DFT results

* amorphous HfO₂ with 6.7 OH per square nanometre, following O-H* + MoOF₄ → O-MoOF₃* + HF, reaction MoOF3* + H2 → MoHOF2* + HF, 1.19 nm² cell, gas at 10 Pa: transition-state theory on ωB97M-V//r2SCAN+rVV10 (remark: not checked against measurements; an unconfirmed saddle; one patch of a glass that a learned potential made; the precursor's own reaction is doubtful; with estimated vibrations) log10 of the net rate per site in s⁻¹, ignoring competing reactions (150 °C) -10.6, log10 of the net rate per site in s⁻¹, ignoring competing reactions (250 °C) -7.8, log10 of the net rate per site in s⁻¹, ignoring competing reactions (350 °C) -5.9, log10 of the net rate per site in s⁻¹, ignoring competing reactions (450 °C) -4.5